Calculated properties

Compound & System & Method & Remark & ⁴⁵Sc hyperfine tensor eigenvalue closest to zero [MHz] & Principal ⁴⁵Sc hyperfine coupling constant (second largest in magnitude) [MHz] & Principal ⁴⁵Sc hyperfine coupling constant (largest in magnitude) [MHz] & Core contribution to the ⁴⁵Sc Fermi contact term [MHz] \\
\hline
m-hafnia & (Sc$_{\mathrm{Hf}}$–H$_{\mathrm{i}}$) defect complex, charge +1, spin 1/2, about C1 symmetry, nucleus: Sc with 7 O at 2.10 to 2.27 Å and 1 H at 2.27 Å, part of the defect, 2.27 Å from the atom with the most spin & hybrid DFT (HSE06) & transition-metal guests' couplings missed their lab check & -9.52 & -9.97 & -10.7 & 1.41 \\
w-aluminum nitride & (Be$_{\mathrm{Al}}$–Sc$_{\mathrm{Al}}$) defect complex, charge 0, spin 1/2, about C1 symmetry, nucleus: Sc with 4 N at 2.04 to 2.08 Å, part of the defect, 3.78 Å from the atom with the most spin & hybrid DFT (HSE06) & transition-metal guests' couplings missed their lab check & -0.61 & 0.65 & -0.67 & 0.08 \\
sinoite (disilicon dinitride oxide) & Sc$_{\mathrm{Si}}$ center, charge +1, spin 1, about C1 symmetry, nucleus: Sc with 1 O at 1.85 Å and 4 N at 1.97 to 2.87 Å, part of the defect, 2.17 Å from the atom with the most spin & hybrid DFT (HSE06) & transition-metal guests' couplings missed their lab check & -14.0 & -17.1 & -17.5 & 1.17 \\
hexagonal gallium(III) nitride & (Mn$_{\mathrm{Ga}}$–Sc$_{\mathrm{Ga}}$) defect complex, charge +1, spin 3/2, about Cs symmetry, nucleus: Sc with 4 N at 2.04 to 2.12 Å, part of the defect, 3.16 Å from the atom with the most spin & hybrid DFT (HSE06) & transition-metal guests' couplings missed their lab check & 1.05 & 2.28 & 3.70 & -0.33 \\